First-principles data

Q: What does HSE06 hybrid DFT give for a neutral missing Sb atom (site 3 of 4) in Ga₅Al₂Sb₇ (P1) (28-atom cell, μi = μi(pure element)) (remark: doubtful: it includes the strain energy of another functional's geometry)?
A: The defect formation enthalpy ΔHf is 3.67 eV.

Q: What does r2SCAN meta-GGA give for a neutral Rh vacancy in YRhBC (P4/nmm) (32-atom cell, from the pure elements)?
A: The defect formation enthalpy ΔHf is 0.95 eV.

Q: What does OFR2 give for neutral antisite Ga on the In sublattice (site 4 of 4) in In₄Ga₃P₆As (Cm) (42-atom cell, μi = μi(pure element)) (remark: doubtful: it includes the strain energy of another functional's geometry)?
A: The defect formation enthalpy ΔHf is -0.34 eV.

Q: What does SG4 give for a neutral missing Ag atom (next to 6 Ag and 6 Al) in Ag₅Al₄ (I4/mmm) (in the aluminum-rich limit, using a cell of 27 atoms) (remark: doubtful: it includes the strain energy of another functional's geometry)?
A: The defect formation enthalpy ΔHf is 0.78 eV.